Computed values

ScSeS [P-1], (011) surface | r2SCAN+rVV10 | specific surface energy: 0.39 J/m^2
tetragonal Ba₄Nb₃O₁₀ [I4/mmm] | r2SCAN | formation energy from the elements: -3.08 eV atom⁻¹
pseudobrookite-type Sc₂TiO₅ | G₀W₀@r2SCAN, before the exciton | computed Eg (G0W0, no excitonic correction): 5.40 eV
tetragonal NdZnAsO [P4/nmm] | r2SCAN | K0: 79 GPa